We ran binary-encounter-Bethe (BEB) theory on Hartree-Fock orbitals with an ωB97M-V threshold on gaseous SeH(NHtBu) (name: (tert-butylamido)hydridoselenium) (remark: not checked against measurements) and found that its electron impact energy at maximum σ_ion is 72 eV.
When gaseous SnCl3Br (name: bromotrichlorotin) is calculated with binary-encounter-Bethe (BEB) theory on G0W0 levels//ωB97X-D3(BJ) (remark: not checked against measurements), the electron impact energy at maximum σ_ion is 66 eV.
We ran binary-encounter-Bethe (BEB) theory on G0W0 levels//ωB97X-D3(BJ) on gaseous TeBr (name: tellurium monobromide) (remark: not checked against measurements) and found that its electron impact energy at maximum σ_ion is 53 eV.
We ran binary-encounter-Bethe (BEB) theory on G0W0 levels//ωB97X-D3(BJ) on gaseous ZnClI (name: chloroiodozinc) (remark: not checked against measurements) and found that its electron impact energy at maximum σ_ion is 66 eV.
We ran binary-encounter-Bethe (BEB) theory on G0W0 levels//ωB97X-D3(BJ) on gaseous In(SH) (name: (sulfanyl)indium) (remark: not checked against measurements) and found that its electron impact energy at maximum σ_ion is 60 eV.
When gaseous GeCl3(OMe) (name: trichloro(methoxy)germane) is calculated with binary-encounter-Bethe (BEB) theory on G0W0 levels//ωB97X-D3(BJ) (remark: not checked against measurements), the electron impact energy at maximum σ_ion is 73 eV.
When gaseous SnCl3(StBu) (name: (tert-butanethiolato)trichlorotin) is calculated with binary-encounter-Bethe (BEB) theory on G0W0 levels//ωB97X-D3(BJ) (remark: not checked against measurements), the electron impact energy at maximum σ_ion is 68 eV.
We ran binary-encounter-Bethe (BEB) theory on G0W0 levels//ωB97X-D3(BJ) on gaseous GeH2(iPr) (name: dihydrido(isopropyl)germanium) (remark: not checked against measurements) and found that its electron impact energy at maximum σ_ion is 65 eV.
When gaseous ZnCl(NEt2) (name: chloro(diethylamido)zinc) is calculated with binary-encounter-Bethe (BEB) theory on G0W0 levels//ωB97X-D3(BJ) (remark: not checked against measurements), the electron impact energy at maximum σ_ion is 77 eV.
We ran binary-encounter-Bethe (BEB) theory on G0W0 levels//ωB97X-D3(BJ) on gaseous InH(OtBu) (name: (tert-butoxo)hydridoindium) (remark: not checked against measurements) and found that its electron impact energy at maximum σ_ion is 76 eV.
When gaseous GeCl3I (name: trichloroiodogermane) is calculated with binary-encounter-Bethe (BEB) theory on G0W0 levels//ωB97X-D3(BJ) (remark: not checked against measurements), the electron impact energy at maximum σ_ion is 64 eV.
We ran binary-encounter-Bethe (BEB) theory on G0W0 levels//ωB97X-D3(BJ) on gaseous PH(tBu) (name: (tert-butyl)hydridophosphorus) (remark: not checked against measurements) and found that its electron impact energy at maximum σ_ion is 68 eV.
We ran binary-encounter-Bethe (BEB) theory on G0W0 levels//ωB97X-D3(BJ) on gaseous BiPh3 (name: triphenylbismuth) (remark: not checked against measurements) and found that its electron impact energy at maximum σ_ion is 68 eV.
We ran binary-encounter-Bethe (BEB) theory on G0W0 levels//ωB97X-D3(BJ) on gaseous (SiMeCl2)2 (name: 1,1,2,2-tetrachloro-1,2-dimethyldisilane) (remark: not checked against measurements) and found that its electron impact energy at maximum σ_ion is 68 eV.
When gaseous P(NEt2)2(OH) (name: bis(diethylamino)(hydroxy)phosphine) is calculated with binary-encounter-Bethe (BEB) theory on Hartree-Fock orbitals with an ωB97M-V threshold (remark: not checked against measurements), the electron impact energy at maximum σ_ion is 77 eV.
We ran binary-encounter-Bethe (BEB) theory on G0W0 levels//ωB97X-D3(BJ) on gaseous NO3 (name: the neutral radical of the nitrato ligand) (remark: not checked against measurements) and found that its electron impact energy at maximum σ_ion is 104 eV.
When gaseous CCl3O (name: trichloromethoxy radical) is calculated with binary-encounter-Bethe (BEB) theory on G0W0 levels//ωB97X-D3(BJ) (remark: not checked against measurements), the electron impact energy at maximum σ_ion is 76 eV.
We ran binary-encounter-Bethe (BEB) theory on G0W0 levels//ωB97X-D3(BJ) on gaseous SnCl4(NHMe2) (name: tetrachloro(dimethylamine)tin) (remark: not checked against measurements) and found that its electron impact energy at maximum σ_ion is 69 eV.
When gaseous BCl2(NSi2H6) (name: dichloro(disilylamino)borane) is calculated with binary-encounter-Bethe (BEB) theory on G0W0 levels//ωB97X-D3(BJ) (remark: not checked against measurements), the electron impact energy at maximum σ_ion is 68 eV.
When gaseous GeClI2 (name: chlorodiiodogermyl radical) is calculated with binary-encounter-Bethe (BEB) theory on G0W0 levels//ωB97X-D3(BJ) (remark: not checked against measurements), the electron impact energy at maximum σ_ion is 56 eV.
When gaseous BeO (name: beryllium monoxide) is calculated with binary-encounter-Bethe (BEB) theory on G0W0 levels//ωB97X-D3(BJ) (remark: not checked against measurements), the electron impact energy at maximum σ_ion is 71 eV.
We ran binary-encounter-Bethe (BEB) theory on G0W0 levels//ωB97X-D3(BJ) on gaseous Ga(MeCp) (name: (methylcyclopentadienyl)gallium) (remark: not checked against measurements) and found that its electron impact energy at maximum σ_ion is 70 eV.
When gaseous InCpCl2 (name: dichloro(cyclopentadienyl)indium) is calculated with binary-encounter-Bethe (BEB) theory on G0W0 levels//ωB97X-D3(BJ) (remark: not checked against measurements), the electron impact energy at maximum σ_ion is 72 eV.
We ran binary-encounter-Bethe (BEB) theory on G0W0 levels//ωB97X-D3(BJ) on gaseous SiH2(OH) (name: dihydrido(hydroxo)silicon) (remark: not checked against measurements) and found that its electron impact energy at maximum σ_ion is 71 eV.
We ran binary-encounter-Bethe (BEB) theory on G0W0 levels//ωB97X-D3(BJ) on gaseous SnEt2Cl2 (name: dichlorodiethyltin) (remark: not checked against measurements) and found that its electron impact energy at maximum σ_ion is 68 eV.
We ran binary-encounter-Bethe (BEB) theory on G0W0 levels//ωB97X-D3(BJ) on gaseous Si(SiMe3)F2 (name: difluoro(trimethylsilyl)silicon) (remark: not checked against measurements) and found that its electron impact energy at maximum σ_ion is 76 eV.
We ran binary-encounter-Bethe (BEB) theory on G0W0 levels//ωB97X-D3(BJ) on gaseous S(OH)2 (name: dihydroxosulfur) (remark: not checked against measurements) and found that its electron impact energy at maximum σ_ion is 82 eV.
We ran binary-encounter-Bethe (BEB) theory on G0W0 levels//ωB97X-D3(BJ) on gaseous SbCl3(SMe2) (name: trichloro(dimethyl sulfide)antimony) (remark: not checked against measurements) and found that its electron impact energy at maximum σ_ion is 65 eV.
When gaseous Si(OEt)3 (name: triethoxosilicon) is calculated with binary-encounter-Bethe (BEB) theory on G0W0 levels//ωB97X-D3(BJ) (remark: not checked against measurements), the electron impact energy at maximum σ_ion is 78 eV.
When gaseous HONO (name: nitrous acid) is calculated with binary-encounter-Bethe (BEB) theory on G0W0 levels//ωB97X-D3(BJ) (remark: not checked against measurements), the electron impact energy at maximum σ_ion is 100 eV.
We ran binary-encounter-Bethe (BEB) theory on G0W0 levels//ωB97X-D3(BJ) on gaseous GeI3 (name: triiodogermyl radical) (remark: not checked against measurements) and found that its electron impact energy at maximum σ_ion is 52 eV.
We ran binary-encounter-Bethe (BEB) theory on G0W0 levels//ωB97X-D3(BJ) on gaseous SrBr2 (name: strontium dibromide) (remark: not checked against measurements) and found that its electron impact energy at maximum σ_ion is 52 eV.